DFT results

scalar-relativistic ωB97M-V predicts that a pair of neutral Ne and Ni atoms in vacuum (lowest-energy state found, zero impact parameter, as a function of c.m. collision energy) (remark: not checked against measurements) has a distance of closest approach (at 1000 eV) of 0.4084 Å and a distance of closest approach (at 3000 eV) of 0.2656 Å.
scalar-relativistic r2SCAN gives a pair of neutral Cl and Fe atoms in vacuum (lowest-energy state found, zero impact parameter, as a function of c.m. collision energy) (remark: not checked against measurements) a distance of closest approach (at 1 eV) of 1.553 Å, a distance of closest approach (at 3 eV) of 1.490 Å, a distance of closest approach (at 10 eV) of 1.348 Å, a distance of closest approach (at 30 eV) of 1.149 Å, a distance of closest approach (at 100 eV) of 0.890 Å and a distance of closest approach (at 300 eV) of 0.690 Å.
scalar-relativistic LDA gives a pair of neutral Y and Cd atoms in vacuum (lowest-energy state found, zero impact parameter, as a function of c.m. collision energy) (remark: not checked against measurements) a distance of closest approach (at 1 eV) of 2.296 Å, a distance of closest approach (at 3 eV) of 2.075 Å, a distance of closest approach (at 10 eV) of 1.774 Å, a distance of closest approach (at 30 eV) of 1.482 Å, a distance of closest approach (at 100 eV) of 1.175 Å and a distance of closest approach (at 300 eV) of 0.925 Å.
scalar-relativistic LDA predicts that a pair of neutral Na and Zn atoms in vacuum (lowest-energy state found, zero impact parameter, as a function of c.m. collision energy) (remark: not checked against measurements) has a distance of closest approach (at 1000 eV) of 0.4318 Å and a distance of closest approach (at 3000 eV) of 0.2848 Å.
scalar-relativistic Hartree-Fock predicts that a pair of neutral Cd and Tl atoms in vacuum (lowest-energy state found, zero impact parameter, as a function of c.m. collision energy) (remark: not checked against measurements) has a distance of closest approach (at 300 eV) of 1.027 Å, a distance of closest approach (at 1000 eV) of 0.766 Å and a distance of closest approach (at 3000 eV) of 0.562 Å.
scalar-relativistic CCSD(T) gives a pair of neutral C and Hf atoms in vacuum (lowest-energy state found, zero impact parameter, as a function of c.m. collision energy) (remark: not checked against measurements; lacks spin-orbit coupling, which matters here) a distance of closest approach (at 1 eV) of 1.394 Å, a distance of closest approach (at 3 eV) of 1.341 Å, a distance of closest approach (at 10 eV) of 1.219 Å and a distance of closest approach (at 100 eV) of 0.833 Å.
scalar-relativistic CCSD(T) predicts that an isolated pair of neutral He and Si atoms (lowest electronic state found, head-on collision, by centre-of-mass energy) (remark: not checked against measurements) has a distance of closest approach (at 1 eV) of 1.581 Å, a distance of closest approach (at 3 eV) of 1.253 Å, a distance of closest approach (at 10 eV) of 0.975 Å, a distance of closest approach (at 30 eV) of 0.754 Å, a distance of closest approach (at 100 eV) of 0.523 Å and a distance of closest approach (at 300 eV) of 0.3162 Å.
scalar-relativistic MP2 predicts that a pair of neutral Ge and Sr atoms in vacuum (lowest-energy state found, zero impact parameter, as a function of c.m. collision energy) (remark: not checked against measurements) has a distance of closest approach (at 1 eV) of 2.260 Å, a distance of closest approach (at 3 eV) of 2.022 Å, a distance of closest approach (at 10 eV) of 1.693 Å, a distance of closest approach (at 30 eV) of 1.404 Å, a distance of closest approach (at 100 eV) of 1.098 Å and a distance of closest approach (at 300 eV) of 0.838 Å.
scalar-relativistic CCSD(T) gives a pair of neutral As and Lu atoms in vacuum (lowest-energy state found, zero impact parameter, as a function of c.m. collision energy) (remark: not checked against measurements) a distance of closest approach (at 1 eV) of 1.909 Å, a distance of closest approach (at 3 eV) of 1.825 Å, a distance of closest approach (at 10 eV) of 1.643 Å, a distance of closest approach (at 30 eV) of 1.404 Å, a distance of closest approach (at 100 eV) of 1.133 Å and a distance of closest approach (at 300 eV) of 0.892 Å.
scalar-relativistic Hartree-Fock gives an isolated pair of neutral B and Cs atoms (lowest electronic state found, head-on collision, by centre-of-mass energy) (remark: not checked against measurements) a distance of closest approach (at 1 eV) of 2.166 Å, a distance of closest approach (at 3 eV) of 1.894 Å, a distance of closest approach (at 10 eV) of 1.527 Å, a distance of closest approach (at 30 eV) of 1.226 Å, a distance of closest approach (at 100 eV) of 0.909 Å and a distance of closest approach (at 300 eV) of 0.644 Å.
scalar-relativistic PBE0 gives an isolated pair of neutral Hg and Bi atoms (lowest electronic state found, head-on collision, by centre-of-mass energy) (remark: not checked against measurements; lacks spin-orbit coupling, which matters here) a distance of closest approach (at 1 eV) of 2.434 Å, a distance of closest approach (at 3 eV) of 2.165 Å, a distance of closest approach (at 10 eV) of 1.885 Å, a distance of closest approach (at 30 eV) of 1.624 Å and a distance of closest approach (at 100 eV) of 1.339 Å.
scalar-relativistic CCSD(T) predicts that an isolated pair of neutral Ge and Br atoms (lowest electronic state found, head-on collision, by centre-of-mass energy) (remark: not checked against measurements) has a distance of closest approach (at 1 eV) of 1.761 Å, a distance of closest approach (at 3 eV) of 1.690 Å, a distance of closest approach (at 10 eV) of 1.537 Å, a distance of closest approach (at 30 eV) of 1.326 Å, a distance of closest approach (at 100 eV) of 1.051 Å and a distance of closest approach (at 300 eV) of 0.816 Å.
scalar-relativistic MP2 predicts that a pair of neutral Si and Mn atoms in vacuum (lowest-energy state found, zero impact parameter, as a function of c.m. collision energy) (remark: not checked against measurements) has a distance of closest approach (at 1 eV) of 1.841 Å, a distance of closest approach (at 3 eV) of 1.601 Å, a distance of closest approach (at 100 eV) of 0.895 Å, a distance of closest approach (at 300 eV) of 0.673 Å, a distance of closest approach (at 1000 eV) of 0.4462 Å and a distance of closest approach (at 3000 eV) of 0.2945 Å.
scalar-relativistic MP2 predicts that a pair of neutral Sc and Bi atoms in vacuum (lowest-energy state found, zero impact parameter, as a function of c.m. collision energy) (remark: not checked against measurements; lacks spin-orbit coupling, which matters here) has a distance of closest approach (at 1 eV) of 2.054 Å, a distance of closest approach (at 3 eV) of 1.954 Å, a distance of closest approach (at 10 eV) of 1.761 Å, a distance of closest approach (at 30 eV) of 1.492 Å and a distance of closest approach (at 100 eV) of 1.182 Å.
scalar-relativistic CCSD(T) gives a pair of neutral Rb and W atoms in vacuum (lowest-energy state found, zero impact parameter, as a function of c.m. collision energy) (remark: not checked against measurements) a distance of closest approach (at 300 eV) of 0.939 Å and a distance of closest approach (at 1000 eV) of 0.691 Å.
scalar-relativistic LDA gives a pair of neutral Li and Nb atoms in vacuum (lowest-energy state found, zero impact parameter, as a function of c.m. collision energy) (remark: not checked against measurements) a distance of closest approach (at 1 eV) of 1.697 Å, a distance of closest approach (at 3 eV) of 1.483 Å, a distance of closest approach (at 10 eV) of 1.201 Å, a distance of closest approach (at 30 eV) of 0.968 Å, a distance of closest approach (at 100 eV) of 0.708 Å and a distance of closest approach (at 300 eV) of 0.4991 Å.
scalar-relativistic r2SCAN gives a pair of neutral Co and Sb atoms in vacuum (lowest-energy state found, zero impact parameter, as a function of c.m. collision energy) (remark: not checked against measurements) a distance of closest approach (at 300 eV) of 0.859 Å, a distance of closest approach (at 1000 eV) of 0.619 Å and a distance of closest approach (at 3000 eV) of 0.4459 Å.
scalar-relativistic ωB97M-V gives a pair of neutral V and Re atoms in vacuum (lowest-energy state found, zero impact parameter, as a function of c.m. collision energy) (remark: not checked against measurements; lacks spin-orbit coupling, which matters here) a distance of closest approach (at 1 eV) of 1.600 Å, a distance of closest approach (at 3 eV) of 1.528 Å, a distance of closest approach (at 10 eV) of 1.402 Å, a distance of closest approach (at 30 eV) of 1.246 Å and a distance of closest approach (at 100 eV) of 1.038 Å.
scalar-relativistic Hartree-Fock gives a pair of neutral Na and Mo atoms in vacuum (lowest-energy state found, zero impact parameter, as a function of c.m. collision energy) (remark: not checked against measurements) a distance of closest approach (at 1000 eV) of 0.4898 Å and a distance of closest approach (at 3000 eV) of 0.3202 Å.
scalar-relativistic ωB97M-V gives a pair of neutral O and Re atoms in vacuum (lowest-energy state found, zero impact parameter, as a function of c.m. collision energy) (remark: not checked against measurements; lacks spin-orbit coupling, which matters here) a distance of closest approach (at 1 eV) of 1.320 Å, a distance of closest approach (at 3 eV) of 1.284 Å, a distance of closest approach (at 10 eV) of 1.197 Å, a distance of closest approach (at 30 eV) of 1.061 Å and a distance of closest approach (at 100 eV) of 0.865 Å.
scalar-relativistic r2SCAN predicts that a pair of neutral Rb and Os atoms in vacuum (lowest-energy state found, zero impact parameter, as a function of c.m. collision energy) (remark: not checked against measurements; lacks spin-orbit coupling, which matters here) has a distance of closest approach (at 1 eV) of 2.106 Å, a distance of closest approach (at 3 eV) of 1.928 Å, a distance of closest approach (at 10 eV) of 1.681 Å, a distance of closest approach (at 30 eV) of 1.451 Å and a distance of closest approach (at 100 eV) of 1.180 Å.
scalar-relativistic PBE0 predicts that a pair of neutral Fe and Tl atoms in vacuum (lowest-energy state found, zero impact parameter, as a function of c.m. collision energy) (remark: not checked against measurements) has a distance of closest approach (at 300 eV) of 0.888 Å, a distance of closest approach (at 1000 eV) of 0.658 Å and a distance of closest approach (at 3000 eV) of 0.4792 Å.
scalar-relativistic LDA predicts that a pair of neutral S and Y atoms in vacuum (lowest-energy state found, zero impact parameter, as a function of c.m. collision energy) (remark: not checked against measurements) has a distance of closest approach (at 1000 eV) of 0.530 Å and a distance of closest approach (at 3000 eV) of 0.3564 Å.
scalar-relativistic LDA predicts that a pair of neutral Sc and Ta atoms in vacuum (lowest-energy state found, zero impact parameter, as a function of c.m. collision energy) (remark: not checked against measurements; lacks spin-orbit coupling, which matters here) has a distance of closest approach (at 1 eV) of 1.657 Å, a distance of closest approach (at 3 eV) of 1.596 Å, a distance of closest approach (at 10 eV) of 1.469 Å, a distance of closest approach (at 30 eV) of 1.294 Å and a distance of closest approach (at 100 eV) of 1.053 Å.